DFT results

In4AlP2Sb3 [C2] was studied in PBEsol, where its heat of formation equals -0.14 eV/atom.